Simulation summary

When ordered Hf3Te0.75S0.25 [#1] is calculated with HSE06, the density of states within about 0.4 eV of the Fermi energy is 0.469 states/eV per atom and the Hf3Te–Hf3S mixing energy (I-4 endmembers as reference) is 18.50 meV per atom.

We ran PBEsol on Y3RhPd2In2Sn [Amm2] and found that its lowest zone-center optical phonon frequency (negative if imaginary) is 81.60 1/cm.

When the Pt2Rh5(101) surface [#139] (8.0-Å-thick slab) is calculated with r2SCAN, the vacuum work function is 4.84 eV.

We ran PBEsol on Al2Co3Ti [#65] and found that its cell parameter a is 4.067 Å, its cell parameter along the b axis is 12.20 Å and its cell parameter along the c axis is 5.680 Å.